baddeleyite-type hafnium dioxide, interstitial copper complexed with a strontium atom occupying a hafnium lattice site (Cu<sub>i</sub>–Sr<sub>Hf</sub>), charge -1, atom: Sr with 7 O at 2.27 to 2.47 Å, part of the defect | DFT (r2SCAN) | ground-state Bader charge of Sr 1.57 e